DFT results

We ran r2SCAN on the calcium indium sulfide CaIn₂S₄ (Cccm, orthorhombic) and found that its lowest optical phonon at the zone centre (negative if imaginary) is 47.16 cm⁻¹, its mean lattice thermal conductivity at 300 K is 1.578 W/(m K) and its mean lattice thermal conductivity at 300 K with a single isotope of each element is 1.583 W/(m K).
When the Ti-Ru-Pt-Al compound TiRu₂PtAl₂ (Cmmm, orthorhombic) is calculated with PBEsol, the lowest optical phonon at the zone centre (negative if imaginary) is 116.2 cm⁻¹.
When the Mo-Rh-Pt compound Mo₃Rh₂Pt (P6̄m2, hexagonal) is calculated with vdW-DF3-opt2, the lowest optical phonon at the zone centre (negative if imaginary) is 69.45 cm⁻¹.
When the francium rhodium fluoride FrRhF₆ (R3̄, rhombohedral) is calculated with r2SCAN, the lowest optical phonon at the zone centre (negative if imaginary) is -443.1 cm⁻¹.